bare InP(111)A(2×2) slab, reaction H2O(g) → OH* + H* (dissociative adsorption; OH goes to the In atom and H to the P atom) at two bonded surface atoms (bare In and bare P), surface cell area 1.80 nm² by r2SCAN+rVV10 -> d(O–In) at the TS (bond formed) 2.14 Å, d(H–P) at the TS (bond formed) 1.54 Å, R(O-H) in the transition-state geometry, bond broken 1.56 Å, ν$_{i}$(TS), lower bound 800 cm⁻¹